formula; method; remark; ΔE_r (each adsorbed species calculated separately) [eV]
dissociation of adsorbed CH3I into adsorbed CH3 and I on Rh(111); optB88-vdW//rev-vdW-DF2; not checked against measurements; -1.28